Computed values

[r2SCAN meta-GGA] (20-21) nickel nitride surface (P6322), NSP calculation: workfunction = 4.67 eV
[r2SCAN meta-GGA] (10-17) CaTi(BO3)2 surface (R-3): surface energy = 0.89 J/m^2
[r²SCAN+rVV10] Hg2CdZnSe4 (I-42m): modulus of elasticity in shear = 16 GPa, E = 44 GPa
[DFT-LDA] CaDy3Ni6P6O2 (P4mm): D_calc = 7.47 g/cm^3, energy above the lowest-energy combination of other phases = 28 meV per atom, density of states at the Fermi level = 0.42 per eV per atom